intermetallic TaRuNi$_4$ (F$\bar{4}$3m)
functional: HISS
calculated energy band gap: 0.00 eV

ordered Mg$_{0.4}$Cd$_{0.2}$Hg$_{0.4}$Te (C2)
functional: r2SCAN meta-GGA
calculated energy band gap: 1.00 eV